At the RPBE level, a single Co adatom on fcc Co(100) shows a distance to the nearest Co atom (at its lowest site) of 2.34 Å, a height above the clean surface's outermost atom (at its lowest site) of 1.52 Å, a Bader charge (at its lowest site) of -0.02 e and a magnitude of its Hirshfeld spin moment (at its lowest site) of 2.09 μB.
At the GGA-PBEsol level, an isolated Ru adatom on a pseudomorphic Co monolayer on Cu(111) (remark: the added element's arrangement is assumed) shows a distance to the nearest Co atom (at the easiest hop's saddle) of 2.25 Å, a height above the clean surface's outermost atom (at the easiest hop's saddle) of 1.63 Å, a Bader charge (at the easiest hop's saddle) of -0.08 e and a magnitude of its Hirshfeld spin moment (at the easiest hop's saddle) of 1.96 μB.